Within HSE06 on r2SCAN geometries, an O atom (bonded to 4 In; 3.14 Å from the defect) at interstitial H (charge +1; as a hydroxyl; nearest metals Zn at 2.4 Å, In at 2.6 Å, Zn at 2.7 Å, In at 2.7 Å and In at 2.8 Å) in In-Zn-O in the amorphous phase (In:Zn at. ratio 5:1) (remark: such values missed their lab check; a learned potential made the glass) is found to have a quadrupole coupling C_Q of ¹⁷O of 3.59 MHz. Within r2SCAN ΔSCF on r2SCAN+rVV10 geometries, a surface O atom (bonded to 2 H and 2 La; donating 2 H bonds to O; 0.3 Å above the adsorbate-free surface's top heavy atom) beside reacted HCl (split into Cl (on La) and H (on O)) on hydroxylated (0001) slab of hexagonal La2O3 (OH coverage: 10.0 nm⁻²) (coverage = 0.83/nm2) (remark: its lab check passed, but had no case like this; one of several forms of this termination; the surface is metastable, as it has a lower form; the substrate's O line converged slowly; other products may be lower; a little less sure, as it converged slowly) is found to have a core-level O 1s binding-energy shift (relative to the substrate's own line) of 4.08 eV and a final-state (screening) part of the O 1s shift (relative to the substrate's own line) of 1.98 eV. Within HSE06-D3(BJ) on r2SCAN+rVV10 geometries, a bilayer of HfSSe (S-Hf-Se from the bottom) in AbC CbA stacking (atomic planes listed from the bottom, A/B/C for anions and a/b/c for cations) (remark: not checked against measurements; sensitive to the layer spacing, which this method didn't relax) is found to have an energy relative to AbC AcB stacking of 102.72 meV per unit cell. polar orthorhombic (Pca21) HfO2 with Eu on 18.8% of the cation sites and compensating vacancies on 4.69% of the O sites (stress-free, one quasi-random Hf26Eu6O61 cell, single domain, axis 1 the long one and 3 along the polarization as counted from fluorite) was studied in r2SCAN+rVV10 (remark: the polar phase is strongly distorted; a more distorted form of the stress-free polar phase is lower; functionals disagree widely), where its clamped-ion piezoelectric constant e33 equals 0.39 C/m² and its internal-strain part of the piezoelectric constant e33 equals -1.80 C/m². Within HSE06 ΔSCF, an N atom (bonded to 3 Ga at 1.84 to 1.85 Å; 2.1 Å from the defect's centre; 6.2 Å into the GaN from the interface at the N face (000-1) of GaN) at a Ga vacancy (charge -3; 6.1 Å into the GaN from the interface at the Ga face (0001) of GaN) in a stack of Al2O3/GaN(0001) (remark: atoms' shifts narrowly missed their lab check; one small model of the interface; the glass has partly ordered) is found to have a core-level N 1s binding-energy shift (relative to the same atom without the defect) of -2.59 eV. gaseous Al2(hmds)2(Me)2(NH2)2 (from the crystal with space group P21/c, 2 formula units per primitive cell, hypothetical packing copied from the Ga analogue) was studied in rev-vdW-DF2, where its dipole moment equals 0.00 D, its lowest harmonic wavenumber equals 11 cm-1, its mean Al-N bond length equals 1.924 Å and its mean Al-C bond length equals 1.967 Å. the gas-phase reaction Ta(CH3O)I4 + CH3OH → Ta(CH3O)2I3 + HI was studied in ωB97M-V//ωB97X-D3(BJ), where its Eckart tunneling factor at the highest transition state (100 °C) equals 1, its Eckart tunneling factor at the highest transition state (200 °C) equals 1, its Eckart tunneling factor at the highest transition state (300 °C) equals 1 and its Eckart tunneling factor at the highest transition state (400 °C) equals 1. Within r2SCAN, a Zn atom (with a share of the trapped electrons; neighbours O at 1.97, 2.11 and 2.15 Å; nearest metal Ga at 2.58 Å; 1.71 Å from the defect) at an O vacancy holding one H (charge -1; as H on metal; the missing O was bonded to 1 In, 1 Ga and 1 Zn; nearest metals Ga at 1.6 Å, Zn at 1.7 Å, In at 2.5 Å, Zn at 3.2 Å and Ga at 3.2 Å) in a-InGaZnO (In:Ga:Zn = 1:2:1) (remark: not checked against measurements; a learned potential made the glass; metals trap two of the electrons, and in HSE06 such forms are almost never as stable as charge +1; without the cell's charged background, about 0.2 eV higher per unit of positive charge; with the core hole its sign may differ) is found to have an initial-state Zn 1s binding-energy shift (relative to its element's mean in the defect-free film) of 0.43 eV and an initial-state Zn 1s binding-energy shift (relative to the same atom without the defect) of 0.37 eV. Within r2SCAN, a free-standing 0.66 nm thick (112) film of NbP (I41md) (6 atomic layers, unlike faces with the top one Nb-terminated, with 3.4 H atoms/nm² adsorbed in an ordered layer on the top face) is found to have a density of states at the Fermi level (per atom of the conductor) of 0.550 states/(eV atom). Carbon diffusing interstitially in diniobium nitride (Nb2N) (P-31m) (ground state C on a N site with the N kicked out, highest saddle point for in-plane migration in (001), C coordinated by 6 Nb) was studied in r2SCAN, where its shortest C-Nb distance equals 1.95 Å, its distance of C from the nearest ideal Nb site equals 1.52 Å and its length of C's hop equals 3.08 Å. Within r2SCAN+rVV10, antipolar Pbca-Hf0.5Zr0.5O2 with 12.5% of the host cations replaced by aluminum and 3.12% of the oxygen sites left vacant to compensate (ε_xx = ε_yy = +2% referred to the polar phase's (111) plane, this phase's own lowest-energy orientation, one SQS realization, Hf14Zr14Al4O62) is found to have a volume per cation site of 33.33 Å³ and a mean in-plane stress (positive if tensile) of 5.2 GPa. An O atom (neighbours Ga at 1.88 Å (which has 4 O), Zn at 1.98 Å (4 O), Zn at 2.00 Å (4 O), Zn at 2.04 Å (4 O)) in amorphous Ga-Zn oxide (Ga:Zn = 1:2) (defect-free, quenched sample 6, 1 eV broadening, energy scale calibrated to ZnO's measured peak) was studied in r2SCAN with a full core hole (remark: such values missed their lab check; a learned potential made the glass), where its onset of the O K-edge absorption (where the cross-section reaches 0.25 Mb) equals 533.05 eV, its centroid of the O K-edge absorption (over 528 to 548 eV) equals 538.51 eV, its peak energy of the O K-edge absorption (1st of 3 peaks) equals 535.0 eV, its peak energy of the O K-edge absorption (2nd of 3 peaks) equals 536.8 eV and its peak energy of the O K-edge absorption (3rd of 3 peaks) equals 546.7 eV. Within r2SCAN on HSE06 geometries, lithium incorporated on the gallium sublattice complexed with a hydrogen interstitial defect (Li_Ga–H_i) in beta-gallium(III) oxide (C2/m) (S = 1/2 center of charge 0 and roughly C1 symmetry, on the Ga site coordinated by 4 O at 1.84 Å on average) is found to have a net spin on all the Ga atoms of -0.02 electrons, a net spin on all the H atoms of 0.00 electrons, a net spin on all the Li atoms of 0.00 electrons and a net spin on all the O atoms of 1.03 electrons. An O atom (bonded to 2 In and 1 Ga; to 2 In and 2 Ga without the defect; 2.83 Å from the defect) at interstitial H (charge +1; as a hydroxyl; nearest metals In at 2.5 Å, In at 2.6 Å, In at 2.8 Å, Ga at 2.9 Å and In at 3.0 Å) in amorphous In-Ga oxide (In:Ga = 2:1) was studied in r2SCAN (remark: such values missed their lab check; a learned potential made the glass; includes a lasting rearrangement of the glass), where its quadrupole coupling C_Q of ¹⁷O equals 5.84 MHz and its field-gradient asymmetry η equals 0.24. Within G0W0@ωB97X-D3(BJ)//ωB97X-D3(BJ), gaseous AlCl2(OEt) (name: dichloro(ethoxo)aluminium) (remark: not checked against measurements) is found to have a binding energy of occupied level 8 (counted from the highest, with levels of like energy grouped) of 15.2 eV, a binding energy of occupied level 9 (counted from the highest, with levels of like energy grouped) of 16.4 eV, a binding energy of occupied level 10 (counted from the highest, with levels of like energy grouped) of 17.0 eV, a binding energy of occupied level 11 (counted from the highest, with levels of like energy grouped) of 20.9 eV, a binding energy of occupied level 12 (counted from the highest, with levels of like energy grouped) of 24.4 eV and a binding energy of occupied level 13 (counted from the highest, with levels of like energy grouped) of 25.3 eV. Within rev-vdW-DF2//r2SCAN+rVV10, the reaction O-Ni(C5H5)* + H2 → O-NiH* + CpH (co-reactant's ligand exchange; following O-H* + NiCp2 → O-Ni(C5H5)* + CpH; the grafted Ni is bonded to one O of the surface) on α-cristobalite SiO2(101) with 4.9 single silanols per nm² (1.63 nm² cell) (remark: not checked against measurements) is found to have an adsorption energy before reaction (negative if bound) of -0.08 eV, a reaction energy (from the separated reactants to the separated products) of 1.96 eV, a reaction energy (from the separated reactants to the separated products, at the best site found) of 1.92 eV, a reaction energy (from the separated reactants to the adsorbed products, before desorption) of -0.32 eV and a desorption energy of the gaseous product of 2.28 eV. Within r2SCAN with HSE06 band edges, phosphorus incorporated on the selenium sublattice (P_Se) in MgZn3Se4 (P-43m) (ordered alloy) (remark: this method missed its lab check) is found to have a lowest stable charge of -1 e. Within r2SCAN, Bi on Si's site in Si2N2O (Cmc21) (net spin 0 μB at charge -1 and 1 μB at charge -2) (remark: it has rearranged away from the named sites; one charge is never the lowest (negative U); such energies were too low in their lab check) is found to have a vertical photoionization energy (electron release from charge -2) of 1.54 eV and a vertical emission energy if radiative (hole capture at charge -2) of 4.09 eV. CH3C(CH)OH* → CH3C(C)OH* + H* on Ir(100) was studied in harmonic transition-state theory on optB88-vdW//rev-vdW-DF2 (remark: the same calculation in rev-vdW-DF2 missed its lab check on barriers), where its log10 of the forward rate constant in s⁻¹ (200 °C) equals 7.1, its log10 of the forward rate constant in s⁻¹ (300 °C) equals 8.2, its log10 of the forward rate constant in s⁻¹ (400 °C) equals 9.0 and its log10 of the backward rate constant in s⁻¹ (300 °C, per site at unit coverages) equals 1.2. Aluminum incorporated on the germanium sublattice complexed with nitrogen incorporated on the oxygen sublattice (Al_Ge–N_O) in alpha-quartz germania (P3121) (charge 0, spin 1, about C1 symmetry, nucleus: Ge with 3 O at 1.73 Å and 1 N at 1.88 Å, 1.88 Å from the atom with the most spin) was studied in r2SCAN on HSE06 geometries, where its quadrupole coupling eQVzz/h of ⁷³Ge equals -19.5 MHz and its net spin on the atom (in its Voronoi cell) equals -0.005 electrons. Within DD-r2SCAN, fluorine incorporated on the oxygen sublattice complexed with a fluorine interstitial defect (F_O–F_i) in IGZO (InGaZnO4) (P2/m) (cation-ordered structure, O site coordinated by 2 Ga + 2 Zn (mean distance 1.99 Å), total magnetic moment 1 μB for q = +1 and 0 μB for q = 0) (remark: from an extrapolated curve; such barriers missed their lab check, and real ones can be far lower) is found to have a Marcus capture barrier (electron capture at charge +1) of 0.42 eV, a classical capture barrier from the configuration-coordinate curves (hole capture at charge 0) of 0.00 eV and a Marcus capture barrier (hole capture at charge 0) of 0.03 eV. O vacancy close to the Al0.25Ga0.75N(0001)/Al2O3 interface (1.1 Å into the amorphous Al2O3 from interface 2, the N face, (000-1), of Al0.25Ga0.75N against Al2O3, total charge +2, reaction: among the atoms of H in the O vacancy + H on a nearby anion, a step that breaks Al-O, Al-O, O-Al and O-H and forms O-H) was studied in r2SCAN + harmonic transition-state theory (remark: one path at one site in one model; a more direct path may be much lower; only H's modes are counted, with one too many at the saddle; no tunnelling; not checked against measurements), where its kinetic isotope effect on the forward rate, hydrogen over deuterium (at 125 °C) equals 2.4, its kinetic isotope effect on the forward rate, hydrogen over deuterium (at 400 °C) equals 1.6, its kinetic isotope effect on the reverse rate, hydrogen over deuterium (at 125 °C) equals 2.5 and its kinetic isotope effect on the reverse rate, hydrogen over deuterium (at 400 °C) equals 1.6. Al on Si's site next to interstitial H in HfSiO4 (I41/amd) (charge +1, spin 1/2, about C1 symmetry, nucleus: O with 1 Al at 1.81 Å and 2 Hf at 2.20 to 2.33 Å, with the most spin) was studied in HSE06, where its net p spin on the atom (in its PAW sphere) equals 0.667 electrons. the reaction cyclo[CCHCHCHCHCH]* → cyclo[CCCHCHCHCH]* + H* on Ru/Si-terminated CsCl-type RuSi(110) precovered with 12.3 Si per nm² (0.97 nm² surface supercell) was studied in harmonic transition-state theory on optB88-vdW//rev-vdW-DF2 (remark: the same calculation in rev-vdW-DF2 missed its lab check on clean surfaces' barriers; the surface itself rearranges; the barrier may be too high, as the path starts above the reactants' lowest state), where its log10 of the forward rate constant in s⁻¹ (200 °C) equals 2.9, its log10 of the forward rate constant in s⁻¹ (300 °C) equals 4.6 and its log10 of the forward rate constant in s⁻¹ (400 °C) equals 5.8. Beryllium incorporated on the silicon sublattice complexed with beryllium incorporated on the silicon sublattice (Be_Si–Be_Si) in 4H-silicon carbide (P63mc) (lowest-energy configuration for each charge state) was studied in HSE06 (remark: not checked against measurements), where its transition level above the valence band top at a hydrostatic volume change of -1.5% (0/-1) equals 0.317 eV, its transition level above the valence band top at a hydrostatic volume change of +1.5% (0/-1) equals 0.306 eV, its transition level above the valence band top at -1% strain under uniaxial stress along [100] in the most favourable orientation (0/-1) equals 0.264 eV and its transition level above the valence band top at +1% strain under uniaxial stress along [100] in the most favourable orientation (0/-1) equals 0.274 eV. Within RPBE//rev-vdW-DF2, the surface step Ni(PF3)4(ads) → Ni(PF3)3(ads) + PF3(ads) on Al/Ni-terminated NiAl(110) with a preadsorbed H coverage of 11.0 nm⁻² (1.64 nm² surface supercell) is found to have an energy of the transition state relative to the gas-phase reactant of 1.56 eV and an energy of the transition state less that on the clean surface, both relative to the gas of -0.09 eV. Within DD-PBE0 on HSE06 geometries, Ca on Ga's site next to Fe on Ga's site in wurtzite GaN (P63mc) (charge 0, spin 2, about Cs symmetry, nucleus: Ga with 4 N at 1.94 to 1.96 Å, 3.21 Å from the atom with the most spin, mean of 2 alike) is found to have a quadrupole coupling eQVzz/h of ⁶⁹Ga of 7.87 MHz and a net spin on the atom (in its Voronoi cell) of 0.013 electrons. An H atom (neighbours Zn at 1.65 Å (which has 3 O), Zn at 1.79 Å (4 O); nearest O at 2.67 and 2.68 Å) at interstitial H (charge -1; as H on metal; nearest metals Zn at 1.6 Å, Zn at 1.8 Å, Ga at 2.8 Å, Zn at 2.9 Å and Zn at 2.9 Å) in Ga-Zn-O in the amorphous phase (Ga:Zn at. ratio 1:1) was studied in LAK on r2SCAN geometries (remark: such values missed their lab check, which had only other elements; a learned potential made the glass; usually not the lowest form at this charge), where its quadrupole coupling C_Q of ²H equals 0.065 MHz and its field-gradient asymmetry η equals 0.21. A Si atom (in H2ISi; bonded to 2 H and I, and to O of the surface) of reacted SiH2I2 (split into H2ISi (on O) and I (on Ti)) on hydroxylated anatase TiO2(001) surface (4.7 terminal OH/nm²) (coverage = 0.78/nm2) was studied in HSE06 ΔSCF on r2SCAN+rVV10 geometries (remark: its lab check passed, but had no case like this; the real surface's full reconstruction is left out; other products may be lower), where its core-level Si 2p3/2 binding energy (from the vacuum level of the adsorbate-free surface, calibrated to one measured line) equals 106.84 eV. Within PBE0-D3(BJ)//ωB97X-D3(BJ), the gas-phase ion-pair formation e⁻ + ZrCl2(NMe2) → ZrCl2⁻ + NMe2⁺ (rearranged) + e⁻ (remark: not checked against measurements) is found to have a thermochemical threshold energy at 0 K of 8.64 eV. antipolar orthorhombic (Pbca) ZrO2 with Ti on 12.5% of the cation sites (clamped to the polar phase's (111) plane at -2% biaxial strain, in its own lowest orientation, one quasi-random Zr28Ti4O64 cell) was studied in LDA (remark: not checked against measurements), where its energy relative to the polar Pca21 film equals -16.4 meV per formula unit. an isolated Co adatom on strained Cu(110) (in-plane ε_xx = ε_yy = −1.5%) was studied in r2SCAN+rVV10, where its distance to the nearest Cu atom (at its lowest site) equals 2.35 Å, its height above the clean surface's outermost atom (at its lowest site) equals 1.12 Å, its Bader charge (at its lowest site) equals 0.16 e and its magnitude of its Hirshfeld spin moment (at its lowest site) equals 2.06 μB.